First-principles data

According to HSE06 hybrid DFT, PbFeIO6 (P312) has a calculated band gap of 2.7 eV. According to r2SCAN meta-GGA, MnFe3Co4 (P4/mmm) has a mean Bader basin volume (Mn) of 10.7 Å³, a mean Bader basin volume (Fe) of 11.0 Å³ and a mean Bader basin volume (Co) of 12.1 Å³. According to r2SCAN meta-GGA, Sc5As4P (I4/m) has an interband ε2 (0.5 eV) of 3.2, an interband ε2 (0.75 eV) of 0.66, an interband ε2 (1 eV) of 4.1, an interband ε2 (1.25 eV) of 15, an interband ε2 (1.5 eV) of 16 and an interband ε2 (2 eV) of 14. At the r2SCAN meta-GGA level, Ca2Ag3Al5 (Ibam) shows a plasma frequency of 4.72 eV, a rms Fermi velocity of 6.57 ×10⁵ m/s, a resistivity times mean free path of 15.5 ×10⁻¹⁶ Ω m², a lowest plasma frequency of 4.60 eV, a highest plasma frequency of 4.92 eV and a resistivity times mean free path along best axis of 13.6 ×10⁻¹⁶ Ω m².